Simulation summary

At the BEEF-vdW on rescaled rev-vdW-DF2 geometries level, substitutional P at the Mo site 1.1 Å below the Si-terminated (112) surface of tetragonal MoSi2 (P does not stay on-site when relaxed) (remark: the same calculation in rev-vdW-DF2 missed its lab check on pure metals) shows an E_form(P_Mo) with respect to PH3(g) − 3/2 H2(g) and solid Mo of 2.22 eV and an impurity segregation energy, E(this site) − E(same site type 5.0 Å deep) of -2.24 eV. According to rev-vdW-DF2, Ru in place of one Ir atom 4.4 Å below the Al/Ir-terminated IrAl(110) surface (remark: this method missed its lab check on pure metals) has an E_sub (Ru replacing Ir, solid Ru and Ir as references) of 0.16 eV. At the rev-vdW-DF2 level, Al/Co-terminated CoAl(110) with one Co atom 4.1 Å below the surface replaced by Ni (remark: this method missed its lab check on pure metals) shows a substitution energy (Ni taken from ferromagnetic solid Ni, Co returned to ferromagnetic solid Co) of -0.04 eV. At the BEEF-vdW on rescaled rev-vdW-DF2 geometries level, Cl in place of one Si atom 6.1 Å below the Si-terminated CoSi2(111) surface (remark: the same calculation in rev-vdW-DF2 missed its lab check on pure metals; the thin clean slab is slightly more stable with its upper planes slid) shows a ΔE for host + HCl(g) → host with Cl replacing one Si + ½ H2(g) + Si(s) of 3.33 eV. According to r2SCAN+rVV10 on rescaled rev-vdW-DF2 geometries, one As atom filling a monovacancy 3.0 Å beneath the Ru(10-10) surface (remark: the same calculation in rev-vdW-DF2 missed its lab check on pure metals) has an E_form(As_Ru) with respect to AsH3(g) − 3/2 H2(g) and solid Ru of 0.48 eV and an impurity segregation energy, E(this site) − E(same site type 4.6 Å deep) of 0.23 eV. According to RPBE on rescaled rev-vdW-DF2 geometries, stepped Ir(211) with one Ir atom at a depth of 4.6 Å replaced by Ru (remark: the same calculation in rev-vdW-DF2 missed its lab check on pure metals) has an E_sub (Ru replacing Ir, solid Ru and Ir as references) of -0.17 eV. According to BEEF-vdW on rescaled rev-vdW-DF2 geometries, stepped Rh(211) with one Rh atom at a depth of 4.5 Å replaced by N (N does not stay on-site when relaxed) (remark: the same calculation in rev-vdW-DF2 missed its lab check on pure metals) has an E_form(N_Rh) with respect to NH3(g) − 3/2 H2(g) and solid Rh of 3.57 eV. According to BEEF-vdW on rescaled rev-vdW-DF2 geometries, silicon replacing one nickel atom 0.1 Å beneath the NiSi(010) surface terminated by nickel and silicon (c > a > b cell setting) (remark: the same calculation in rev-vdW-DF2 missed its lab check on pure metals) has a ΔE for host + Si(s) → host with Si replacing one Ni + Ni(s, ferromagnetic) of 0.81 eV and an impurity segregation energy, E(this site) − E(same site type 5.0 Å deep) of -1.67 eV.